{"compound": "Sr2Mg2SiGe", "space_group": "Pmc21", "method": "GGA-PBEsol", "formation energy per atom [eV/atom]": -0.50}
{"compound": "Fr2TlInCl6", "space_group": "Fm-3m, #225", "method": "r2SCAN+SOC", "formation energy per atom [eV/atom]": -1.74}
{"compound": "Zn2NF (zinc nitride fluoride)", "space_group": "I41/amd, #141", "method": "GGA-PBEsol", "formation energy per atom [eV/atom]": -0.78}
{"compound": "Ag2CdZrO4", "space_group": "I-4", "method": "HSE", "formation energy per atom [eV/atom]": -1.47}
{"compound": "BaGaSi", "space_group": "Pmmm, #47", "method": "optPBE-vdW", "formation energy per atom [eV/atom]": -0.49}
{"compound": "ZnAgSb", "space_group": "P4/nmm", "method": "r2SCAN-L", "remark": "doubtful: it includes the strain energy of another functional's geometry", "formation energy per atom [eV/atom]": 0.09}
{"compound": "MoGe2C3", "space_group": "P3m1, #156", "method": "OFR2", "formation energy per atom [eV/atom]": 0.46}
{"compound": "Ba6GeO8", "space_group": "Fm-3m, #225", "method": "HSE", "formation energy per atom [eV/atom]": -2.39}